[DFT (r2SCAN)] Rb3Sc8S12 (C2/m), (001) surface: workfunction = 2.2 eV
[r²SCAN+rVV10] BaLa2O2N (P-3m1), (0001) surface: workfunction = 2.9 eV
[DFT (r2SCAN)] Zr4Fe3RuGe4 (P-42m), (100) surface: workfunction = 4.0 eV
[DFT (r2SCAN)] Zr2Cd3 (I4/mmm), (001) surface: workfunction = 3.6 eV